First-principles data

CdHf3C2 [P63/mmc, hexagonal] was studied in BEEF-vdW, where its volume per atom equals 16.1 Å^3/atom.
Within HSE, Zn4Au5Si [P4/mmm, tetragonal] (remark: doubtful: it includes the strain energy of another functional's geometry) is found to have a formation energy from the elements of -0.12 eV/atom.
Within LAK, TaY2As3O [Immm, orthorhombic] is found to have a theoretical bandgap energy of 0.00 eV.
Within MACE-MPA-0 (machine-learned potential), Sc2MnAgC [P4/mmm] (+0.75% shear strain between [001] and [110]) is found to have an energy difference ΔE with respect to the unstrained lattice of 0.128 meV per atom and a τ of 0.348 GPa.
ThNa2P2 [P-3m1, trigonal] was studied in HSE, where its formation energy from the elements equals -0.99 eV/atom.
Within HSE, Sn3Au6In2Sr4Ge5 [Fmm2, orthorhombic] is found to have an electronic density of states near the Fermi level (within about 0.4 eV) of 0.234 states/eV per atom.
Ga4Ir3Ni [Im-3m, cubic] was studied in SCAN, where its theoretical bandgap energy equals 0.00 eV.
PdNiPt2Zr4 [P1, triclinic] (P1 order with 56% unlike pairs) was studied in HSE, where its theoretical bandgap energy equals 0.00 eV.